Experimentally, Zr2Si (I4/mcm) has a density of 5.96 g/cm³ (C16 tetragonal). r2SCAN meta-GGA gives dizirconium silicide (Zr₂Si) (I4/mcm) a density of 6.01 g/cc, a decomposition energy (negative if stable) of -46 meV/atom, an E_coh of 6.18 eV/atom and an electronic density of states at the Fermi level N(EF) of 0.44 per eV per atom.
r2SCAN meta-GGA predicts that Mn₃Fe₃Ga₂ (Pmmm) has a G of 64 GPa and a modulus of elasticity in tension of 162 GPa.
r2SCAN+rVV10 with HSE06 band edges gives CaMg₂Bi₂(0001) (P3̄m1) with a CaO(100) (Fm3̄m) overlayer a VBO (CaO − CaMg₂Bi₂) of -3.44 eV and a CBO (CaO − CaMg₂Bi₂) of 1.30 eV.
r2SCAN+rVV10 predicts that HfSiS(001) (P4/nmm) deposited on BaCu₄S₃(021) (Cmcm) has a shortest distance across the interface of 2.29 Å and an interfacial dipole of 0.405 eV.
r2SCAN+rVV10 predicts that Fd-3m LuIr2(100) on Fm-3m Cu(100), fit 4 has a work of separation W_sep of 3.86 J m-2, a shortest distance across the interface of 2.59 Å and a V_CPD of 0.391 eV.
r2SCAN+rVV10 with HSE06 band edges predicts that CoGa(111) (Pm3̄m)/La₂Si₂O₇(001) (P2₁/c), lattice match 2 (remark: this method failed a lab check: a barrier's change between two metals on one substrate) has a Schottky barrier to the conduction band of 3.10 eV and a Schottky barrier to the valence band of 3.85 eV.
r2SCAN+rVV10 gives ErAs(100) (Fm3̄m) deposited on TiN(100) (Fm3̄m) a work of separation W_sep of 0.925 J m-2, a shortest distance across the interface of 2.53 Å and a V_CPD of 1.25 eV.
r2SCAN+rVV10 predicts that monolayer WSe2 on Au(110) has a rigid work of separation of 0.740 J m-2, an equilibrium interlayer distance deq of 2.61 Å, a contact work function of 4.99 eV and a vacuum-level shift ΔE_vac upon sheet adsorption of -0.833 eV.